DFT results

Formula  Symmetry  System  Functional  Remark  Result
H-decorated Σ5 (210)[001] symmetric tilt GB in face-centred cubic Ir  -  interstitial impurity, 6.05 impurity atoms per nm²  PBEsol with spin–orbit coupling + Landauer transport  the same calculation in r2SCAN missed its lab check on pure metals' clean boundaries  solute-induced increase in specific grain boundary resistance -0.014 fΩ m²; Sharvin-corrected specific resistance 0.484 fΩ m²; average reflection probability R 48.7 %; specific Landauer conductance (per unit area) 1.005 ×10¹⁵ S/m²
zinc blende aluminum arsenide  F-43m  interstitial F (F(i))  DD-RSH-CAM  a lower state may be missing; this method missed its lab check  ε(1+/1-) − Ev 0.56 eV; Ec − ε(1+/1-) 1.67 eV
one Ni atom on free-standing pristine monolayer h-BN, at 6% biaxial tension  -  at the transition state for passing through  r2SCAN+rVV10  -  normal distance to the central plane of the 2D layer 0.75 Å; Bader charge of Ni 0.27 e; Hirshfeld moment on Ni 0.00 μ_B; net spin moment 0 μ_B; nearest-neighbor Ni–B distance 1.83 Å; nearest-neighbor Ni–N distance 1.84 Å
substrate-free HfO2 film 5 cation layers thick, cut parallel to the (101) plane of the tetragonal P42/nmc crystal  -  orientation given for a 3.6 × 3.6 × 5.2 Å bulk cell, each surface carrying 1 adsorbed HF per 45 Å²  r2SCAN+rVV10  not checked against measurements; sensitive to the arrangement of H  magnitude of the vacuum-level offset between the two faces 0.00 eV; IE shift vs. bare film (from bulk Ev, avg. of both faces) 0.19 eV
amorphous In-Ga-Zn oxide (In:Ga:Zn = 2:1:2)  -  Ga atom (neighbours O at 1.85, 1.85 and 1.87 Å; nearest metal Zn at 2.89 Å; 1.87 Å from the defect) with the most spin in its sphere at an O vacancy (charge +1; the missing O was bonded to 1 In, 1 Ga and 1 Zn; nearest metals Ga at 1.9 Å, Zn at 2.1 Å, Zn at 2.6 Å, In at 3.0 Å and Ga at 3.7 Å)  r2SCAN meta-GGA  not checked against measurements; a learned potential made the glass; this method's Ga and In couplings were 30 to 70% too small in two measured radicals; the isotropic part lacks core polarization; this form is never the stable one in HSE06  ⁶⁹Ga isotropic hyperfine coupling constant 1576 MHz; ⁶⁹Ga hyperfine tensor eigenvalue closest to zero 1504 MHz; intermediate-magnitude principal value of the ⁶⁹Ga hyperfine tensor 1508 MHz; largest-magnitude principal value of the ⁶⁹Ga hyperfine tensor 1715 MHz
non-crystalline Si3N4 with 4.3 surface NH2 and 4.3 surface NH per square nanometer  -  reaction [C6H5S]* + HfCp(NMe2)3 → NMe2* + [C6H5S]Hf(C5H5)(NMe2)2 (HfCp(NMe2)3 = (cyclopentadienyl)tris(dimethylamido)hafnium) at a full inhibitor layer of benzenethiol (bound by PhSH + NH2* → C6H5S* + NH3; 3.4 per nm²), less one molecule per cell,, in-plane cell area 1.16 nm²  r2SCAN+rVV10  not checked against measurements; from a constrained structure, not a true saddle; its edge-sharing tetrahedra may be unusually reactive; one patch of a glass that a learned potential made; the slab has a lower form  saddle-point energy relative to the isolated reactants 3.24 eV; activation energy from the adsorbed state 4.11 eV
gas-phase reaction MoO2Cl2(NHMe2) → MoO2Cl2 + HNMe2  -  -  PBE0-D3(BJ)  this method missed its lab check  bond dissociation enthalpy at 298 K 88.5 kJ/mol; reaction entropy at a temperature of 298 K and a pressure of 1 bar 173 J/(mol K)
Ge-substituted 3C-SiC (F-43m) at a doping level of 3.0×10²¹ atoms/cm³ (6.25% of C lattice positions)  -  periodic dopants in the neutral charge state, lattice vectors of the r2SCAN-relaxed undoped host, spin-orbit effects omitted  HSE06 on r2SCAN geometries  not checked against measurements  no. of free carriers per dopant (host conduction or valence band) 0.00; calculated bandgap of the undoped material 2.223 eV; calculated minimum filled-to-empty band gap E_gap of the doped material across the Brillouin-zone sampling points 1.080 eV